DFT results

r2SCAN with HSE06 band edges run on CuAlGeS4 [I-4], Ge vacancy (remark: further charges may be stable) finished: ε(−3/−2) − Ev = 2.73 eV, Ec − ε(−3/−2) = 0.24 eV
hybrid DFT (HSE06) run on HfS2 [Fd-3m, no. 227], Cl substituting for S finished: ε(0/+1) − Ev = 1.43 eV, Ec − ε(0/+1) = 0.00 eV
hybrid DFT (HSE06) run on Mg2ZnP2 [P3m1], P vacancy, site 1a at 0 0 0.61 (remark: further charges may be stable) finished: ε(+2/+3) − Ev = 0.08 eV, Ec − ε(+2/+3) = 1.57 eV, ε(+1/+2) − Ev = 0.21 eV, Ec − ε(+1/+2) = 1.44 eV, ε(0/+1) − Ev = 1.27 eV, Ec − ε(0/+1) = 0.38 eV
hybrid DFT (HSE06) run on Bi2Te3 [C2/m, no. 12], O substituting for Te, 4i position, fractional coordinates 0.36, 0, 0.5 finished: ε(0/+2) − Ev = 0.11 eV, Ec − ε(0/+2) = 0.43 eV